the reaction C2H5* → C2H4* + H* on Al-terminated θ-CuAl2(001) precovered with 10.9 O per nm², 1.46 nm² cell by r2SCAN+rVV10//rev-vdW-DF2 (remark: the same calculation in rev-vdW-DF2 missed its lab check on clean surfaces' barriers; the surface itself rearranges; the layer rearranges into a higher form than its reference, and a lower one may exist; the layer has a lower arrangement that the search missed; may include a further rebuilding of the surface) → reverse activation barrier from the separately adsorbed products 1.09 eV
methylated a-SiO<sub>2</sub> (SiOCH model) with 2.8 Si-CH<sub>3</sub> and 1.4 OH per nm², pyridine adsorbed, surface cell area 1.45 nm², p = 10 Pa by transition-state theory on HSE06-D3(BJ)//r2SCAN+rVV10 (remark: not checked against measurements; one patch of a glass that a learned potential made; the slab may have a lower form) → log10 of the equilibrium fractional coverage by the intact molecule, ignoring reactions (250 °C) -4.2
the gas-phase dissociative ionization e⁻ + RhOF → RhF⁺ + O + 2 e⁻ by PBE0-D3(BJ)//ωB97X-D3(BJ) (remark: not checked against measurements) → thermochemical threshold energy at 0 K 13.18 eV
clean (110)-oriented GaAs surface, reaction Zn(CH3)2(g) → ZnCH3* + CH3* (dissociative adsorption; ZnCH3 goes to the As atom and CH3 to the Ga atom) at two bonded surface atoms (bare Ga and bare As), 1.35 nm² surface cell by r2SCAN+rVV10 → Zn-As distance at the transition state (a bond that the reaction forms) 2.76 Å, C-Ga distance at the transition state (a bond that the reaction forms) 2.19 Å, Zn-C distance at the transition state (a bond that the reaction breaks) 2.15 Å, lower bound on the transition state's imaginary frequency 42 cm-1
CH<sub>2</sub>CCHCH(ads) → CH<sub>2</sub>CCHC(ads) + H(ads) on the Ir(111) surface by rev-vdW-DF2 → C-H distance in the transition state (breaking bond) 1.52 Å, magnitude of the transition state's imaginary frequency (rigid slab) 848 cm-1, net Bader charge on the adsorbate in the transition state -0.51 e, zero-point correction to the forward barrier -0.13 eV
the gas-phase dissociation TeF5 → TeF4 + F by r2SCAN-D4//ωB97X-D3(BJ) (remark: not checked against measurements) → bond dissociation energy at 0 K 1.97 eV
rock-salt TiC (Fm-3m), N on C's site by PBEsol (remark: not checked against measurements) → relaxation volume -1.3 Å³, slope of the formation energy with tensile biaxial strain in the (001) plane 33 meV/%, slope of the formation energy with tensile strain under uniaxial stress along [100] 13 meV/%
In-Ga-Zn oxide (amorphous, 3:1:2 metal atomic ratio), O atom (bonded to 3 In and 1 Zn at 2.00 to 2.27 Å), quenched, defect-free, sample ID 1 by r2SCAN (remark: such values missed their lab check; a learned potential made the glass) → quadrupole coupling C_Q of ¹⁷O -1.73 MHz, field-gradient asymmetry η 0.59
AlSb (aluminum antimonide) (F-43m), Al-site Sc at the (111) ISF, in the q = 0 charge state by r2SCAN (VASP) → Bader charge of Sc (on the site nearest the fault plane) 1.6 e, shortest Sc-Sb distance (on the site nearest the fault plane) 2.822 Å, displacement of Sc off its site (on the site nearest the fault plane) 0.05 Å, Bader charge of Sc (far from the fault) 1.6 e, shortest Sc-Sb distance (far from the fault) 2.817 Å, displacement of Sc off its site (far from the fault) 0.01 Å
reaction Si2* → 2 Si* on Si-terminated MnP-type RhSi(011) (axes b < a < c) by harmonic transition-state theory on optB88-vdW//rev-vdW-DF2 (remark: the same calculation in rev-vdW-DF2 missed its lab check on barriers) → log10 of the forward rate constant in s⁻¹ (200 °C) 11.7, log10 of the forward rate constant in s⁻¹ (300 °C) 11.9, log10 of the forward rate constant in s⁻¹ (400 °C) 12.0, log10 of the backward rate constant in s⁻¹ (300 °C, per site at unit coverages) 7.6
bare Ru(0001) slab, tetrakis(tert-butoxo)hafnium adsorbed on a full inhibitor layer of butanethiol (bound by BuSH → C4H9S* + ½ H2; 5.7 per nm²), less one molecule per cell,, 1.57 nm² supercell by r2SCAN+rVV10 (remark: not checked against measurements) → molecular adsorption energy (negative if bound) -0.83 eV
amorphous InGaZnO4 (cooled at 270 K/ps), O atom (bonded to 1 In, 1 Ga and 2 Zn; 3.22 Å from the defect) at interstitial H (charge -1; as H on metal; nearest metals Zn at 1.7 Å, Zn at 1.7 Å, Zn at 2.4 Å, Zn at 2.5 Å and Zn at 3.0 Å) by LAK on r2SCAN geometries (remark: such values missed their lab check; a learned potential made the glass; usually not the lowest form at this charge; the sign means little, as η is near 1) → quadrupole coupling C_Q of ¹⁷O 3.06 MHz
germanium (space group Fd-3m) with a substitutional tellurium concentration of 1.4×10²¹ atoms/cm³ (3.12 at.%), periodic array of neutral dopants, at the undoped r2SCAN lattice, conduction band edge taken at L by r2SCAN (remark: not checked against measurements) → change from spin-orbit coupling in the Fermi level's depth in the band (undoped host with as many electrons in rigid bands) 0.000 eV
3C-silicon carbide, Ir-for-C substitution (Ir<sub>C</sub>), N<sub>defect</sub> = 1e20 cm^-3, charge state +1, free-carrier scattering omitted by PBEsol (partly with r2SCAN force constants) + T-matrix and Boltzmann transport (remark: the same calculation in r2SCAN missed its lab check on dopants that give free carriers; the defect's scattering is probably a little low; from a small supercell, whose images affect the defect strongly) → reduction of the lattice thermal conductivity at 300 K 67 %, added thermal resistivity at 300 K 4.3 m K/kW
Mo(110) (clean surface), N atom (bonded to N, and to 3 Mo of the surface) of intact adsorbed N2O, adsorbed at a surface density of 0.89 × 10¹⁴ per cm² by RPBE ΔSCF on r2SCAN+rVV10 geometries (remark: at best metastable, as a reacted form is lower) → core-level N 1s binding energy (from the Fermi level, calibrated to one measured line) 397.92 eV
GaF3(01-12) at its fivefold site, reaction Ga* + 3 F* + HCl(g) → Ga vacancy + GaF2Cl(g) + HF(g) at a top Ga atom (originally bonded to 5 F), 2.01 nm² cell by r2SCAN+rVV10 (remark: this method missed its lab check on which materials etch) → overall reaction energy per atom removed 4.34 eV